DD-PBE0 on HSE06 geometries predicts that the (Ga_Si + Coᵢ) complex in Si (charge 0, spin 1, about C3v symmetry) has a total cobalt spin population of 1.59 electrons, a total gallium spin population of 0.07 electrons and a total silicon spin population of 0.33 electrons.
r2SCAN on HSE06 geometries predicts that the point defect Co_Mg in MgO (charge -1, spin 1, about Oh symmetry) has a total cobalt spin population of 1.88 electrons, a total magnesium spin population of -0.01 electrons and a total oxygen spin population of 0.12 electrons.
PBEsol on HSE06 geometries gives the point defect Co_Zr in monoclinic ZrO₂ (#14) (charge +2, spin 5/2, about C1 symmetry) (remark: a lower, rearranged state exists; the ground state is unsure; another electronic state than HSE06's) a total cobalt spin population of 2.25 electrons, a total oxygen spin population of 2.76 electrons and a total zirconium spin population of -0.01 electrons.
r2SCAN on HSE06 geometries predicts that the point defect Co_Ti in anatase (TiO₂) (charge 0, spin 1/2, about C2v symmetry) (remark: a lower, rearranged state exists) has a total cobalt spin population of 0.80 electrons, a total oxygen spin population of 0.20 electrons and a total titanium spin population of 0.00 electrons.
r2SCAN on HSE06 geometries predicts that the point defect Co_Ti in tetragonal SrTiO₃ (#140) (charge 0, spin 1/2, about C1 symmetry) (remark: some of the distortion may be the host's own) has a total cobalt spin population of 0.83 electrons, a total oxygen spin population of 0.18 electrons, a total strontium spin population of 0.01 electrons and a total titanium spin population of -0.02 electrons.